crystal & space group & theory & bulk modulus [GPa] \\
\hline
Lu2RuAgC & P4/mmm & PBEsol & 131 \\
ordered Cd0.2Hg0.4Zn0.4Te & R3m & PET-MAD-S 1.6 (machine-learned potential) & 42 \\
ordered In0.5Al0.5S & Pnma & PBEsol & 23 \\
Co2AgAl3 & P4/mmm & PET-OMat-S (machine-learned potential) & 129 \\
Ti2MoSb & P4/mmm & PBEsol & 157 \\
Hg3GeS4 & P1 & rVV10 & 38 \\
HfTe2Se & P21/m & rVV10 & 40 \\
HgZnSe2 & P-4m2 & PET-MAD-S 1.6+D3(BJ) (machine-learned potential) & 56 \\
Y4Ga2N & I4/mmm & PBEsol & 78 \\
ordered Hg0.75Zn0.25S0.25Te0.75 & R3m & PBEsol & 45 \\
AlAsSe3 & C2/m & rVV10 & 24 \\
Zr4PdPt & P4/mmm & EAM (force field) & 126 \\
ordered Cd0.25Hg0.75Se0.25Te0.75 & Amm2 & PBEsol & 44 \\
TiRu6Rh & Fm-3m & PBEsol & 305 \\
La2GdPb9 & P-3m1 & SevenNet-l3i5 (machine-learned potential) & 46 \\
V4SnN2Se & P-6m2 & PBEsol & 160 \\
RuRhPt2 & P4/mmm & r²SCAN & 292 \\
ordered Sn0.4Si0.2Ge0.4 & Cm & r²SCAN & 59 \\
LiYAuIn & F-43m & vdW-DF & 74 \\
RhCu2Al & P4/mmm & PBEsol & 185 \\
TaNbCu3Ti3 & P4mm & PET-OMAD-S (machine-learned potential) & 141 \\
CdHgZn2Te4 & P-42m & PBEsol & 46 \\
La3CoSb & Pm-3m & HSE06 & 52 \\
ScInWO6 & P-31c & MACE-MPA-0+D3(BJ) (machine-learned potential) & 156 \\
La2Mn3CoGe4 & C222 & PBEsol & 114 \\
KNaLiVS4 & I-4 & SevenNet-l3i5 (machine-learned potential) & 21 \\
La2GaSi2 & P4/mbm & HSE06 & 61 \\
MoSi4C5 & P3m1 & MACE-MPA-0 (machine-learned potential) & 192 \\
Ag2SnS2Te & Imm2 & PET-OMat-S (machine-learned potential) & 42 \\
ordered LiLuS0.5Te1.5 & C2 & MACE-MPA-0 (machine-learned potential) & 21 \\
InB3P2Sb2 & P3m1 & PBEsol & 96 \\
PtCuSb2 & P-3m1 & PET-OMAD-S (machine-learned potential) & 100 \\